Simulation summary

Within r²SCAN+rVV10, a (110) slab of Cs3SbTe4 (Pnma) (remark: perhaps lowered by a distortion) is found to have a surface energy of 0.27 J/m².
Within r2SCAN, a (31-1) slab of Tm5Pb3Ge (C2/m) is found to have a surface energy of 1.10 J/m².
A (2-1-16) slab of CdIn2TiO6 (R3) was studied in r2SCAN, where its surface energy equals 1.26 J/m².
Within r2SCAN, the (110) surface of Ta7CrFe8Sb8 (F-43m) is found to have a surface energy of 1.93 J/m².
Within r2SCAN, a (2-12) slab of Sc7Ti4N12 (P-1) is found to have a surface energy of 1.28 J/m².
Within r2SCAN, the (10-11) surface of Hf2BeAs2 (P63/mmc) (remark: perhaps lowered by a distortion) is found to have a surface energy of 0.81 J/m².
Within r2SCAN, a (11-20) slab of Ir3Si2 (R-3c) is found to have a surface energy of 1.88 J/m².
Within r2SCAN, a (10-13) slab of Ca3Mg2Cu2Sb4 (P-3m1) is found to have a surface energy of 0.65 J/m².
A (01-11) slab of CaZnO2 (P3m1) was studied in r2SCAN, where its surface energy equals 0.67 J/m².
Within r²SCAN+rVV10, a (150) slab of LaBN2 (Cmc21) is found to have a surface energy of 1.40 J/m².
The (100) surface of Hf2Ni2Sn (P42/mnm) (no spin) was studied in r2SCAN, where its surface energy equals 2.04 J/m².
Within r2SCAN, a (10-11) slab of La2YMg2 (R-3m) is found to have a surface energy of 0.88 J/m².
Within r2SCAN, a (11-20) slab of WReSi2 (P-6m2) is found to have a surface energy of 2.63 J/m².
Within r2SCAN, the (311) surface of Ra2BaNb2O8 (C2/c) is found to have a surface energy of 0.58 J/m².
Within r2SCAN, a (001) slab of CaPr3Zn2 (P4/mmm) is found to have a surface energy of 0.59 J/m².
The (110) surface of TlBaLaSc2Se2S4 (Cc) was studied in r2SCAN, where its surface energy equals 0.45 J/m².
A (201) slab of Li3InP2 (P42/nmc) was studied in r2SCAN, where its surface energy equals 0.62 J/m².
A (110) slab of D03 FeCo3 was studied in r2SCAN, where its surface energy equals 2.45 J/m².
Within r2SCAN, the (101) surface of TaBeB (C2/m) is found to have a surface energy of 3.51 J/m².
The (0001) surface of C40 TaSi2 (P6222) was studied in r²SCAN+rVV10, where its surface energy equals 2.77 J/m².
A (311) slab of LiAlSi (F-43m) was studied in r2SCAN, where its surface energy equals 1.16 J/m².
A (010) slab of MgCd2ZnSb4 (Pc) was studied in r2SCAN, where its surface energy equals 0.39 J/m².
A (1-10) slab of NaCa3Gd4Ti3Ta4NbO28 (P1) was studied in r2SCAN, where its surface energy equals 1.11 J/m².
Within r²SCAN+rVV10, a (122) slab of Cd4Te3Se (Pmm2) is found to have a surface energy of 0.39 J/m².
A (110) slab of ReRu3Si4 (Im-3m) was studied in r2SCAN, where its surface energy equals 1.92 J/m².
Within r²SCAN+rVV10, a (221) slab of Cs2Mg8Te9 (Pm-3m) is found to have a surface energy of 0.42 J/m².
A (112) slab of Ni2Al3Si (P-4m2) (without spin polarization) was studied in r2SCAN, where its surface energy equals 1.70 J/m².
The (0001) surface of TlTbF4 (P3m1) was studied in r2SCAN, where its surface energy equals 0.21 J/m².
A (0001) slab of Be2Ga3BO8 (R3) was studied in r2SCAN, where its surface energy equals 1.37 J/m².
A (021) slab of LiMg2AlO4 (Cmmm) was studied in r²SCAN+rVV10, where its surface energy equals 1.22 J/m².
A (110) slab of LiBa4Ir3N6 (Im-3m) was studied in r2SCAN (remark: may be polar), where its surface energy equals 0.73 J/m².
Within r2SCAN, a (100) slab of ZnSi3ON4 (C2/m) is found to have a surface energy of 1.20 J/m².